Computed values

We ran hybrid DFT (HSE06) on HfPt2SeTe5 in P3m1 and found that its calculated band gap is 0.0 eV.
When ZrTiSi<sub>2</sub> in No. 59 (at 4 GPa) is calculated with DFT (PBE), the calculated band gap is 0.0 eV.